Calculated properties

Cl loss from adsorbed Si2Cl6 to give SiCl2SiCl3* and Cl* on the Ni/Si termination of NiSi(111) in the presence of preadsorbed Si (2.6 atoms nm⁻²), lateral cell area: 1.16 nm²
functional: r2SCAN+rVV10//rev-vdW-DF2
remark: not checked against measurements
ΔE_rxn (species adsorbed separately): -1.03 eV

CH2C(C)CHC(ads) → CH2CCHC(ads) + C(ads) on Ru(0001)
functional: rev-vdW-DF2
remark: not checked against measurements
ΔE_rxn (species adsorbed separately): 0.15 eV

dissociation of adsorbed NH3 into adsorbed NH2 and H on the Al/Ir-terminated IrAl(110) surface
functional: optB88-vdW//rev-vdW-DF2
remark: not checked against measurements
ΔE_rxn (species adsorbed separately): -0.24 eV

BH2OC(CH3)(CHC(CH3)(O))* → acac* + BH2* on Co(0001), acac: acetylacetonate
functional: rev-vdW-DF2
remark: not checked against measurements
ΔE_rxn (species adsorbed separately): 0.38 eV